Crystal; Space group; Functional; ΔE_mix vs. P63/mmc Si and P63/mmc Ge [meV per atom]
monoclinic GeSi7; Cm; DFT-PBEsol; 4.265
monoclinic Ge5Si3; Cm; GFN1-xTB (tight binding); -44.29